DFT results

| Crystal | Space group | Functional | Optical reflectivity R at 450 nm [%] | Optical reflectivity R at 550 nm [%] | Optical reflectivity R at 633 nm [%] | Optical reflectivity R at 650 nm [%] |
|---|---|---|---|---|---|---|
| Ir4La2Ge3As | P-4m2 | DFT (r2SCAN) | 44 | 46 | 48 | 49 |